Simulation summary

With PBEsol, we obtain for Ga-site Sn (SnGa) in cubic gallium(III) nitride (1 out of 16) a lattice constant a of 4.541 Å, a mean distance from the doped site to its 4 nearest neighbours of 2.091 Å and a change in volume per atom of 2.981 %.

With PBE+D3(BJ), we obtain for the (100) surface of In2Ga3PAs4 [I-4m2] (6.1 Å film) (remark: doubtful: it includes the strain energy of another functional's geometry) a surface energy of 0.81 J/m².

With PBE, we obtain for the (11-20) surface of Be1 Si1 Zr1 [P6_3/mmc, no. 194] (3.7 Å thick film) a calculated band gap of 0.00 eV.

With r²SCAN, we obtain for the (110) surface of O4 Ru1 Ti1 [I4_1md, no. 109] (4.6 Å thick film) (remark: doubtful: the gap is so narrow that the bands may be crossed or inverted) a calculated band gap of 0.11 eV.

With HSE06, we obtain for O-site N (NO) (site 4 of 6) in ordered W0.75Mo0.25O3 [P4, no. 75] (8.33% N doping) a calculated widest gap near the Fermi level of 0.429 eV, a calculated gap between filled and empty levels of 0.000 eV, a net spin moment of the cell of 1 μB and a largest spin moment on one atom of 0.542 μB.

Calculations on a neutral Zr vacancy (VZr) in a sheet of zirconium(IV) sulfide (36-atom host supercell, Zr-rich regime) with PBEsol yield a defect formation energy of 7.14 eV.

With PBE, we obtain for O5 Ti4 [I4/m, no. 87] an energy of formation of -2.71 eV per atom.

With PBEsol, we obtain for the (11-20) surface of lithium aluminum disulfide [R3m, no. 160] (11.3 Å thick film) an ionization potential of 5.94 eV.

With PW91, we obtain for Ba-site Sr (SrBa) in Ba2 O6 Sn1 Zr1 [P4/mmm, no. 123] (1 out of 6) (remark: doubtful: it includes the strain energy of another functional's geometry) a substitution energy of 0.17 eV.

Calculations on the (111) surface of L12 PtCu3 (6.5 Å thick film) with PBE yield a surface energy of 1.41 J/m².

With PBE, we obtain for O2 Pb1 Sn1 [R3m, no. 160] a volume of 19.1 Å³ per atom.

Calculations on ordered Hf0.25Zr0.25Ti0.5O2 [Imm2, no. 44] with PBE0 yield a calculated band gap of 4.60 eV.